First-principles data

MoVTa [#74] by DFT-HSE06 => volume 15.8 Å³ per atom